{"formula": "Ag2ZnGeTeS3", "sg": "Cm", "case": "(111) surface", "xc": "r2SCAN", "surface energy γ [J m-2]": 0.37}
{"formula": "Sc5Si4", "sg": "P41212", "case": "(113) surface", "xc": "r2SCAN", "surface energy γ [J m-2]": 1.56}
{"formula": "Nb1 O4 Ru1 (100) surface", "sg": "I4₁md", "xc": "r²SCAN+rVV10", "surface energy γ [J m-2]": 1.33}
{"formula": "Nd1 Pd3 S4 (211) surface", "sg": "Pm3̄n", "xc": "r2SCAN", "surface energy γ [J m-2]": 0.81}
{"formula": "Sc2SiTe", "sg": "R-3m", "case": "(10-14) surface", "xc": "r2SCAN", "surface energy γ [J m-2]": 0.67}
{"formula": "La2 Pb1 Te4 (211) surface", "sg": "I4̄2d", "xc": "r2SCAN", "surface energy γ [J m-2]": 0.41}
{"formula": "I4 Li2 Sr1 (100) surface", "sg": "C2/m", "xc": "r²SCAN+rVV10", "surface energy γ [J m-2]": 0.15}
{"formula": "Mg1 Nb2 O6 (100) surface", "sg": "P2₁/c", "xc": "r2SCAN", "surface energy γ [J m-2]": 1.07}
{"formula": "Ag1 Se1 Y2 (010) surface", "sg": "Cmcm", "xc": "r2SCAN", "surface energy γ [J m-2]": 0.58}
{"formula": "PbAc4Te3", "sg": "I4/mmm", "case": "(100) surface", "xc": "r²SCAN+rVV10", "surface energy γ [J m-2]": 0.61}
{"formula": "As4 Mo1 Ta4 (210) surface", "sg": "I4/m", "xc": "r2SCAN", "surface energy γ [J m-2]": 1.33}
{"formula": "MgPd6Sb", "sg": "P4/mmm", "case": "(101) surface", "xc": "r2SCAN", "surface energy γ [J m-2]": 1.38}
{"formula": "Pd7 Te1 (331) surface", "sg": "Fm3̄m", "xc": "PBEsol", "surface energy γ [J m-2]": 1.53}
{"formula": "Au1 Ga3 Sc4 (118) surface", "sg": "P4/mmm", "xc": "r²SCAN+rVV10", "surface energy γ [J m-2]": 1.53}
{"formula": "chalcopyrite AgAlSe2", "sg": "I-42d", "case": "(101) surface", "xc": "r²SCAN+rVV10", "surface energy γ [J m-2]": 0.54}
{"formula": "As1 Se2 (111) surface", "sg": "C2", "xc": "r²SCAN+rVV10", "remark": "may be polar", "surface energy γ [J m-2]": 0.39}
{"formula": "Ga31SbO48", "sg": "P1", "case": "(1-11) surface", "xc": "r2SCAN", "surface energy γ [J m-2]": 1.20}
{"formula": "ordered Ta₀.₆Nb₀.₄ (103) surface", "sg": "I4/mmm", "xc": "r²SCAN+rVV10", "surface energy γ [J m-2]": 2.86}
{"formula": "Cs1 Lu1 Se3 Zn1 (150) surface", "sg": "Cmcm", "xc": "r²SCAN+rVV10", "surface energy γ [J m-2]": 0.44}
{"formula": "ordered Ta₀.₁₈₇₅Nb₀.₈₁₂₅ (001) surface", "sg": "Amm2", "xc": "r2SCAN", "surface energy γ [J m-2]": 2.29}
{"formula": "Cu3 O5 Sr2 (131) surface", "sg": "Cmmm", "xc": "r2SCAN", "remark": "may be polar", "surface energy γ [J m-2]": 1.06}
{"formula": "Ag2ZnSnTe4", "sg": "I-4", "case": "(101) surface", "xc": "r²SCAN+rVV10", "surface energy γ [J m-2]": 0.40}
{"formula": "Co5 Fe6 Mn1 (111) surface", "sg": "Cmmm", "xc": "r2SCAN", "surface energy γ [J m-2]": 2.75}
{"formula": "Hf3 Lu4 O12 (21̄0) surface", "sg": "P1̄", "xc": "r2SCAN", "surface energy γ [J m-2]": 1.23}
{"formula": "SrMgF4", "sg": "P21", "case": "(110) surface", "xc": "r2SCAN", "surface energy γ [J m-2]": 0.60}
{"formula": "Nb4Ru", "sg": "C2/m", "case": "(40-1) surface", "xc": "r2SCAN", "surface energy γ [J m-2]": 2.40}
{"formula": "Ba1 Cu1 Zn2 (112) surface", "sg": "Cmcm", "xc": "r2SCAN", "surface energy γ [J m-2]": 0.72}
{"formula": "A15 Ta₃Au (111) surface", "xc": "r²SCAN+rVV10", "surface energy γ [J m-2]": 2.75}
{"formula": "Ag1 Cd2 Ga1 Se4 (110) surface", "sg": "I4̄2m", "xc": "r²SCAN+rVV10", "surface energy γ [J m-2]": 0.48}
{"formula": "Ni2 Si1 (112̄1) surface", "sg": "P6̄2m", "case": "no spin", "xc": "r2SCAN", "surface energy γ [J m-2]": 1.93}
{"formula": "Nb2 Ni1 Se4 (0001) surface", "sg": "P3̄m1", "xc": "r²SCAN+rVV10", "surface energy γ [J m-2]": 0.21}
{"formula": "B1 Cu1 Ir1 (111) surface", "sg": "Fdd2", "xc": "r2SCAN", "surface energy γ [J m-2]": 1.93}